Ta2Co3Cu (R-3m)
functional: SevenNet-l3i5 (machine-learned potential)
V/N: 13.0 Å³ per atom